InSb (indium antimonide), (010)-oriented slab, about 9 Å thick, with P for the outermost Sb by LDA => mean nearest-neighbor separation 2.825 Å, z_max − z_min of the atomic positions 5.359 Å, distance from a substituent to the closest unsubstituted atom of the slab 2.721 Å
GaIn₃PSb₃ [Amm2, orthorhombic] by r²SCAN => cell volume per atom 31.1 Å³/atom
ordered Sb₂Se₁.₅Te₁.₅ [C2/m, monoclinic], (010)-oriented surface, 4.2 Å film by rSCAN => valence band maximum below the vacuum level 5.31 eV
NbSe2, neutral Se vacancy in a sheet, 36-atom cell by LDA => z_max − z_min of the atomic positions 3.400 Å, average outward displacement of the defect's nearest neighbors 0.257 Å, maximum host-atom displacement 0.565 Å
CoSc₂ [I4/mcm, tetragonal] by GGA-PBE => near-Fermi-level density of states (DOS, window half-width ≈ 0.2 eV) 1.237 states/eV per atom
ordered NbAs₀.₃₇₅P₀.₆₂₅ [Cm, monoclinic], neutral point defect Asᵢ, 32-atom cell by GGA-PBEsol => near-Fermi-level density of states (DOS, window half-width ≈ 0.4 eV) 0.390 states/eV per atom
Sc₂O₃ (scandium oxide) [R3m, rhombohedral], (11-20)-oriented surface, 10.2 Å film by PW91 => valence band maximum below the vacuum level 5.16 eV
WNbSe₃Te [Pm, monoclinic], point defect P_Se (site 4 of 6), 8.33% P by vdW-DF-C09 => near-Fermi-level density of states (DOS, window half-width ≈ 0.4 eV) 0.413 states/eV per atom
CaSO₄ (calcium sulfate) [Pmn2₁, orthorhombic], neutral point defect V_Ca, 24-atom cell by PBE+D3(BJ) => net μ_spin per cell 2 μB, largest local spin magnetic moment μ_spin 0.291 μB
Zr₂PbBaO₆ [Amm2, orthorhombic] by HSE06@PBE => computed widest gap in the density of states around EF 5.134 eV, computed HOMO-LUMO energy gap ΔEHL 5.134 eV
CuNiTi [I4mm, tetragonal], neutral point defect V_Ni, 27-atom cell by GGA-PBE => average outward displacement of the defect's nearest neighbors -0.018 Å, maximum host-atom displacement 0.035 Å
Sn₂SiGeO₈ [Immm, orthorhombic] by HSEsol => computed Eg 3.27 eV